DFT results

We ran HSE on FeNbO6Sr2(100) (Fm-3m, No. 225) (Sr2O2-terminated, with FeNbO4 beneath, from the bulk band edges) and found that its electron affinity is 1.43 eV.
We ran r2SCAN with HSE06 band edges on a S vacancy in RhSSn (P2_1/c, No. 14) (remark: further charges may be stable) and found that its transition level ε(0/2-) measured from the VBM is 0.42 eV and its transition level ε(0/2-) measured down from the CBM is 0.13 eV.
When a substitutional La impurity at the Sr site in O6SrV2 (C2/m, No. 12) is calculated with r2SCAN with HSE06 band edges (remark: The perfect crystal gains by a distortion that a defect or a carrier set off in another calculation, so it is probably unstable at 0 K, and these numbers are for the undistorted form), the transition level ε(1+/0) measured from the VBM is 2.96 eV and the transition level ε(1+/0) measured down from the CBM is 1.03 eV.
When P on B's site in Sr3(BO3)P (P63/mmc) is calculated with r2SCAN with HSE06 band edges (remark: further charges may be stable), the transition level ε(1+/0) measured from the VBM is 0.26 eV and the transition level ε(1+/0) measured down from the CBM is 2.65 eV.
When the (010) surface of ZnInON (Pmc21) (ending in InO over ZnN, from the bulk band edges) is calculated with HSE, the electron affinity is 4.31 eV.
When a neutral S vacancy in AgCrS4Ti (I2_12_12_1, No. 24) (site 8d at 0.0 0.48 0.51, S-rich) is calculated with r²SCAN, the ΔEf is 2.10 eV.
When Na_i migration in zinc-blende CdTe (F-43m, No. 216) (q=+1) is calculated with r²SCAN, the 3D migration barrier is 0.59 eV.
We ran r²SCAN on a dilute Mn solute in NbAs (I41md) (remark: it replaces Nb) and found that its ΔH_sol at saturation is 1.16 eV, its volume change ΔV is -0.2 Å³ per solute atom and its μ_solute is 3.6 μB.
When Li on Mg's site in La2MgGeO6 (R-3) (in the growth that favours it most) is calculated with r2SCAN with HSE06 band edges (remark: further charges may be stable), the formation energy E_f of the defect with charge -1 for a Fermi level at the top of the valence band is 2.25 eV.
When CrMoO6Sr2(111) (C2/m, No. 12) (terminated by 2 O, with O beneath) is calculated with r2SCAN+U, the azimuthally averaged tensile surface stress is 0.1 N/m.
We ran r2SCAN+U on MnSi2O5 (C2/c) and found that its energy above the ground-state hull is 73 meV/atom and its ρ is 4.08 g/cm³.
We ran r²SCAN on a dilute solid solution of phosphorus in GeSi3Ti4 (P2_1/m, No. 11) (remark: it replaces Ge; with a chemical potential of 0.0 eV for the replaced atom) and found that its ΔH_sol (elemental solute reference) is -0.86 eV.
We ran r²SCAN on CuGaSSe(101) (I2_12_12_1, No. 24) (Se-terminated, with Ga beneath and, on the other side, Cu-terminated, with S beneath) and found that its surface energy averaged over both terminations is 0.51 J m⁻² and its mean direction-averaged surface stress (tensile positive) is -0.1 N/m.
We ran r2SCAN+rVV10 on CaSr4Te5(112) (I4/mmm, No. 139) (SrTe-terminated, with SrTe and CaTe beneath) and found that its outward relaxation of surface Sr atoms relative to the slab center is -0.06 Å and its outward relaxation of surface Te atoms relative to the slab center is 0.14 Å.
We ran r2SCAN with HSE06 band edges on interstitial Hf in alpha-NaFeO2-type SrHfN2 (R-3m) (in the growth that favours it most) (remark: further charges may be stable) and found that its ΔHf (EF = E_VBM + Eg/2) is 3.33 eV.
When B9Rb4S9(001) (P-1, No. 2) (Rb-terminated, with S beneath, from the bulk band edges) is calculated with HSE, the E_vac − E_VBM is 5.17 eV.
We ran r2SCAN+rVV10 on a neutral Cu vacancy in BaCuSb (P6_3/mmc, No. 194) (Cu-rich) and found that its ΔEf is 0.23 eV.
When a native Mg interstitial in Mg3Se2Te (Cc, No. 9) is calculated with r2SCAN+rVV10 with HSE06 band edges (remark: further charges may be stable), the number of singly occupied orbitals in the +2 charge state is 0.00, the number of singly occupied orbitals in the +1 charge state is 1 and the number of singly occupied orbitals in the 0 charge state is 0.00.
When a substitutional Be impurity at the B site in heidornite (B5Ca3ClH2Na2O18S2) (site 4e at 0 0.81 0.25) is calculated with r2SCAN with HSE06 band edges (remark: further charges may be stable), the transition level ε(0/1-) measured from the VBM is 2.57 eV and the transition level ε(0/1-) measured down from the CBM is 4.94 eV.
We ran r²SCAN on the (20-1) surface of Mg3Nb2O8 (C2/m) (ending in Mg2O2 over O, from the bulk band edges) and found that its electron affinity is 1.53 eV.
When a substitutional Al impurity at the Ge site in GeO (Pca2_1, No. 29) is calculated with r2SCAN+rVV10 with HSE06 band edges, the number of singly occupied orbitals in the +1 charge state is 0.00, the number of singly occupied orbitals in the 0 charge state is 1 and the number of singly occupied orbitals in the -1 charge state is 0.00.
We ran r2SCAN+rVV10 on AcAtH2 (P-3m1, No. 164) and found that its 1L electron affinity is 3.31 eV, its monolayer thickness t (top to bottom atomic plane) is 8.38 Å, its lattice strain on going from bulk to free-standing monolayer is 0.0 %, its interlayer d-spacing of the bulk is 11.89 Å and its nearest atom-pair distance across the interlayer gap is 4.29 Å.
We ran r²SCAN on BiO2Pr2(001) (I4/mmm, No. 139) (terminated by half a plane of Bi, with Pr beneath) and found that its azimuthally averaged tensile surface stress is -0.5 N/m.
When the complex formed by an Al vacancy and a substitutional C impurity at the N site in 2H-AlN is calculated with HSE (remark: C_N–v_Al(+3) can rearrange into a lower defect; C_N–v_Al(+3) may not be converged; C_N–v_Al(+2) can rearrange into a lower defect; C_N–v_Al(+2) may not be converged; C_N–v_Al can rearrange into a lower defect), the transition level ε(3+/2+) measured from the VBM is 0.92 eV and the transition level ε(3+/2+) measured down from the CBM is 4.68 eV.
When Ba3Nb2O18P4 (P-1, No. 2) is calculated with r2SCAN with HSE06 band edges (remark: only lower bounds), the n-type doping limit (E_CBM − EF) is 0.15 eV.
When Ba3Ge2N2(001) (P2_1/m, No. 11) (Ge-terminated, with Ba beneath and, on the other side, Ba-terminated, with N beneath) is calculated with r2SCAN+rVV10, the surface energy averaged over both terminations is 1.03 J m⁻² and the mean direction-averaged surface stress (tensile positive) is 0.6 N/m.
When Mo2O8ScTl(10-10) (P-3m1, No. 164) (terminated by O (out of MoO2), with MoO (out of MoO2) and 2 O beneath) is calculated with r²SCAN, the ESS − EV (filled surface states) is 0.78 eV and the azimuthally averaged tensile surface stress is 0.3 N/m.
We ran r2SCAN with HSE06 band edges on a substitutional Nb impurity at the U site in O8PbSe2U (Pmc2_1, No. 26) (remark: further charges may be stable) and found that its transition level ε(0/1-) measured from the VBM is 1.26 eV and its transition level ε(0/1-) measured down from the CBM is 2.28 eV.
We ran HSE on V_Hf-mediated Y_Hf diffusion in polar orthorhombic HfO2 (Pca2_1, No. 29) (q=-5) (remark: The r2SCAN search in the smaller supercell gave a path whose top lies 0.7 eV above this path's highest saddle in that same cell; The guest and the vacancy have formal charges of one sign, so they may repel, and be kept together only by the definition) and found that its migration barrier height along [0 0 1] is 2.44 eV and its highest transition state energy for dopant hopping is 2.34 eV.
We ran r²SCAN on a disordered solid solution of TixTa1−xFe2 (x = 0.25) (P6_3/mmc, No. 194) and found that its ΔE_mix is 6.3 meV/atom, its interaction parameter Ω is 0.101 eV per shared site, its net spin moment ms is 1.35 μB/atom, its ρ is 10.69 g/cm³ and its (V − V_Vegard)/V_Vegard is -0.2 %.
We ran HSE on the complex formed by a substitutional Zr impurity at the Ga site and a substitutional In impurity at the Ga site in monoclinic Ga2O3 and found that its E_bind for Fermi level at the host's own trapped hole's level (isolated defects minus complex) is 0.00 eV, its E_bind for Fermi energy at mid-gap (isolated defects minus complex) is 0.00 eV, its E_bind for Fermi energy at the conduction band edge (isolated defects minus complex) is 0.00 eV and its E_bind for neutral defects (isolated defects minus complex) is 0.00 eV.
When the (100) surface of SrPdSi3 (I4mm) (ending in SrPdSi3 over SrPdSi3) is calculated with r²SCAN, the work function Φ is 3.73 eV.